Calculated properties

revPBE predicts that YSc4In3N8 in Pm, No. 6 (+1% isotropic strain within the (001) plane) has a calculated band gap of 1.2 eV.